First-principles data

Ba$_{2}$Pt$_{5}$Ge$_{3}$ (Ibam), (100) face | RPBE | RPBE molecular adsorption energy of O$_{2}$: -2.42 eV
MgAg$_{7}$Zn$_{4}$ (Cmmm), (100) face | RPBE | RPBE molecular adsorption energy of O$_{2}$: -1.25 eV
Mn$_{11}$Pd$_{21}$ (P4/mmm), (111) face | RPBE | RPBE molecular adsorption energy of O$_{2}$: -1.47 eV
TlCu$_{6}$S$_{4}$ (I4/mmm), (001) face | RPBE | RPBE molecular adsorption energy of O$_{2}$: -0.20 eV
Ca$_{2}$ScPt$_{7}$As$_{3}$ (I$\bar{4}$m2), (001) face | RPBE | RPBE molecular adsorption energy of O$_{2}$: -3.13 eV
Cu8As (Cmcm), (010) surface | RPBE | RPBE molecular adsorption energy of O$_{2}$: -0.55 eV
Pd$_{5}$B (P2$_{1}$/c), ($\bar{2}$21) face | RPBE | RPBE molecular adsorption energy of O$_{2}$: -0.33 eV
Cu$_{8}$Si (I4/mmm), (301) face | RPBE | RPBE molecular adsorption energy of O$_{2}$: -0.38 eV
ZrPdSb (Pnma), (210) surface | RPBE | RPBE molecular adsorption energy of O$_{2}$: -2.90 eV
D023 MnPd$_{3}$ (I4/mmm), (114) face | RPBE | RPBE molecular adsorption energy of O$_{2}$: -0.87 eV
MnPd7 (Fm-3m), (111) surface | RPBE | RPBE molecular adsorption energy of O$_{2}$: -0.77 eV
telluropalladinite (Pd$_{9}$Te$_{4}$), (001) face | RPBE | RPBE molecular adsorption energy of O$_{2}$: -0.25 eV
copper(I) arsenide (P6$_{3}$/mmc), (0001) face | RPBE | RPBE molecular adsorption energy of O$_{2}$: -0.36 eV